Formula & Space group & Functional & Energy relative to anatase [meV/atom] \\
\hline
TiO₂ & Pnma & MACE-MPA-0+D3(BJ) (machine-learned potential) & 71.12 \\